Computed values

formula	space group	case	theory	remark	result
wz-AlN:Zn,Hf with 16.7% Zn and 16.7% Hf as percentages of all cation sites	-	(0001)-oriented film at 0% biaxial strain, single Al32Zn8Hf8N48 special quasirandom structure	DFT-r2SCAN	not checked against measurements	piezoelectrically stiffened longitudinal sound velocity along the c axis 7.53 km s⁻¹
bare NiSi (010) substrate (Pnma axes, b < a, c)	-	C atom (in CH3Ga; bonded to 3 H and Ga) of reacted GaMe3 (split into CH3Ga (on Ni and Si) and 2 × CH3 (on Si)), areal coverage of 0.89 per square nanometer	r2SCAN ΔSCF on r2SCAN+rVV10 geometries	its lab check passed, but had no case like this; the thin slab distorts; the surface is metastable, as it has a lower form; other products may be lower	BE(C 1s) relative to the Fermi edge with single-line experimental calibration 283.49 eV
the gas-phase dissociation BBr2I⁻ → BBrI⁻ + Br	-	-	ωB97M-V//ωB97X-D3(BJ)	not checked against measurements	ΔE_diss(0 K) 3.33 eV
a-HfO2 on a-Al2O3	-	Hf atom (bonded to 6 O at 1.99 to 2.63 Å; 2.1 Å from the defect's centre; 2.8 Å into the amorphous HfO2 from the interface) at an O vacancy (charge 0; 1.7 Å into the amorphous HfO2 from the interface) in a stack	HSE06 ΔSCF	atoms' shifts narrowly missed their lab check; one small model of the interface; the frozen core made Hf's shifts 21% too large in test molecules	ΔEB(Hf 4f) referenced to the average line position inside the a-HfO2 layer without the defect 0.02 eV
hexagonal Ru	P6_3/mmc	(0001)[1-100] shear superimposed on a constant hydrostatic tensile stress of 2 GPa, other stress components relaxed, stress and strain relative to the hydrostatic state	DFT-r2SCAN	-	shear-induced dilatation at 1.4% shear strain 0.0 %; shear-induced dilatation at 3.5% shear strain 0.1 %; shear-induced dilatation at 7% shear strain 0.3 %; shear-induced dilatation at 10.5% shear strain 0.7 %; shear-induced dilatation at 12.2% shear strain 0.8 %; shear-induced dilatation at 14% shear strain 1.1 %
porous organosilicate glass (SiCOH) with two methyl groups to three Si (modelled as Si27C18O45H54)	-	reaction Si-CH3 + HF → Si-F + CH4 of one molecule with one Si-CH3 bond, at one 1.84 Å bond picked as typical, with the attacked Si bonded to 3 O and 1 C, and the leaving C to 3 H and 1 Si at angles of 110°, 111° and 112° to the bond	r2SCAN+rVV10	the glass is a bond-switching model	ZPE(pre-reaction complex) − ZPE(free molecule) − ZPE(empty glass) 0.07 eV; zero-point correction to ETS, with the free gas and the empty glass as reference -0.02 eV; ZPE-corrected minus uncorrected reaction energy (relative to the free gas and the empty glass, by-product released to the gas phase) 0.05 eV
hexagonal Si3Ti5	P6_3/mcm	Al_i migration	optB86b-vdW on r2SCAN geometries	not checked against measurements	migration barrier Em (∥ [001]) 2.04 eV; upper bound on the barrier to 3D long-range migration, Em 4.05 eV; transition-state solution energy of Al, highest saddle, vs. elemental bulk Al 2.83 eV; energy cost of the true interstitial over the most stable form, where it replaces a host atom on its site 0.46 eV; diffusion barrier between interstitial sites, excluding paths that rest on a host atom's site 1.58 eV
tBuCOOH adsorbed on amorphous Si3N4 with 4.3 NH2 and 4.3 NH per nm²	-	adsorbed without dissociation, 0.86/nm²	HSE06-D3//r2SCAN+rVV10	not checked against measurements; one small patch, and a learned potential made the glass; the surface is metastable, as it has a lower form	energy of adsorption, negative when adsorption is favorable -1.09 eV
4H-SiC	P63mc	vacancy of C next to a vacancy of C, 4H polytype, charge +1, spin 1/2, on the hexagonal site of C and the quasi-cubic site of C, about Cs symmetry, nucleus: C with 4 Si at 1.86 to 1.90 Å, 1.86 Å from the atom with the most spin, mean of 2 alike	DFT-HSE06	-	carbon-13 contact hyperfine coupling 26.0 MHz; anisotropic ¹³C HFC A_aniso (A∥ = A_iso + 2A_aniso) 5.47 MHz; spin density integrated over the atom's Voronoi cell 0.055 electrons; site-projected net spin of s character (PAW sphere) 0.004 electrons; site-projected net spin of p character (PAW sphere) 0.028 electrons
isolated Ag atom on defective free-standing ML 1T-PtS2 (one V_S, upper S sublayer)	-	-	r2SCAN+rVV10	not checked against measurements	out-of-plane diffusion barrier across the sheet from the top side, from the landing site 3.03 eV; ΔE‡ for upward passage through the sheet, relative to the landing site on the lower face 2.17 eV
monoclinic Ga2O3	-	chromium-on-gallium substitution (Cr_Ga), uncharged, at the octahedral gallium position, 3 unpaired e⁻	DFT-HSE06	-	Cr–O interatomic distance (3 closest O neighbours) 1.96 angstrom; stretching force constant between chromium and each of its 3 nearest oxygen atoms 6.6 eV/Å²; separation between chromium and its 4th closest neighboring oxygen atom 2.00 angstrom; Cr–O stretching force constant for the 4th nearest O atom 5.1 eV/Å²; d(Cr–O) for the 5th–6th nearest O atoms 2.04 angstrom; k_stretch(Cr–O) for the 5th–6th nearest O 3.4 eV/Å²
the gas-phase dissociative ionization e⁻ + n-C4F9 → CF3CF2CF2CF + F⁺ + 2 e⁻	-	parent molecule: nonafluorobutyl radical	B2GP-PLYP-D3(BJ)//ωB97X-D3(BJ)	not checked against measurements	thermochemical threshold at 0 K 22.15 eV